First-principles data

At the r2SCAN+rVV10 with HSE06 band edges level, hexagonal molybdenum ditelluride (0001) covered by trigonal strontium metaantimonate (11-20) shows a valence offset (film less substrate) of -3.40 eV and a conduction offset (film less substrate) of 0.246 eV.